DFT results

crystal; space group; theory; result
Co4Ni3Pt; Pmma, no. 51; r2SCAN meta-GGA; "resistivity times mean free path along worst axis 11.5 ×10⁻¹⁶ Ω m²; spin polarisation of current 58 %"
Y2AgZn3; Fmmm, no. 69; r2SCAN meta-GGA; resistivity times mean free path along worst axis 19.2 ×10⁻¹⁶ Ω m²